First-principles data

(100)-oriented Cs₂ZnSnTe₄ surface (I4̄2m) by r2SCAN → specific surface energy 0.19 J m⁻²
Ti₄AlC₂ (Cmcm) by r2SCAN → shear modulus μ 116 GPa, Young's modulus E 283 GPa
Ce₂Zn (C2/c) by r2SCAN → cell volume per atom 24.4 A^3/atom
Sc₄Mn₄Si₇ (I4/mmm) by r2SCAN → maximum atomic magnetic moment μ_max 2.35 μ_B, saturation magnetization 0.00 T, magnitude of the spin polarisation of the Fermi-level density of states 0.00 %, energy by which FM order is favored over the best competing order -50 meV per magnetic atom
In4Sb3P (Pmm2) by r²SCAN+rVV10 → calculated density 5.51 g/cm^3, ΔE vs. competing phases 27 meV/atom, E_coh per atom 3.01 eV per atom
Sb₈Se₃ (R3̄m) by r²SCAN+rVV10 → calculated density 6.24 g/cm^3, ΔE vs. competing phases 18 meV/atom, E_coh per atom 2.86 eV per atom, DOS at the Fermi level 0.06 per eV per atom
AgGeAsSe (R3m) by r2SCAN → shear modulus μ 20 GPa, Young's modulus E 55 GPa
CuAl₅S₈ (F4̄3m) by DD-r²SCANH with spin-orbit coupling → calculated bandgap energy 2.83 eV
(001)-oriented Ti₈NiCu₃ surface (P4/mmm) by r2SCAN → specific surface energy 1.87 J m⁻²
AgInGeSe₄ (I4̄) by HSE06 → calculated direct band gap 1.91 eV, calculated band-gap energy (incl. SOC) 1.81 eV, calculated density 5.38 g/cm^3, ΔE vs. competing phases 5 meV/atom; vs experimental value: AgInGeSe4 (tetragonal): band gap 1.58 eV
SmTh3N4 (Pm-3m) by r2SCAN → calculated density 11.01 g/cm^3, ΔE vs. competing phases 4 meV/atom, DOS at the Fermi level 0.34 per eV per atom
(311̄)-oriented Cu₅Si₂ surface (C2/m) by r2SCAN → electron work function 4.88 eV
Ti3P-type Ta₃Si by PBEsol → K_0 220 GPa
BaZnSbF (P4/nmm) by r2SCAN → net magnetic moment μ 0.00 μ_B/atom
Zr₃Fe₄Si₄ (Immm) by r²SCAN+rVV10 → K_0 155 GPa
(101̄1)-oriented Lu₂Fe₃Al surface (R3̄m) by r2SCAN → electron work function 3.03 eV
Mn₈CoNi₉Al₁₈ (C2/m) by r2SCAN → ΔH_f -0.49 eV per atom
(114)-oriented Ti₅Al₁₁ surface (P4mm) by RPBE → RPBE molecular adsorption energy of N₂ -0.84 eV
Sr24Hf5TiO36 (P-3) by r²SCAN0 → cell volume per atom 15.3 A^3/atom
Zr₅CuIn₃ (P6̄2m) by PBEsol → calculated bandgap energy 0.00 eV
cubic perovskite SrTiO₃, face: (1 0 0) by r²SCAN+rVV10 → minimum surface energy among terminations of the (100) plane 1.17 J m⁻²
Y6Zn23 (Fm-3m) by r2SCAN → E_form of the lowest-energy stoichiometric antisite pair 2.04 eV
Ba₇TiW₈O₃₂ (I4̄) by B3LYP → ΔH_f -2.83 eV per atom
KAlSb₄ (Pnma) by r2SCAN → ΔH_f -0.33 eV per atom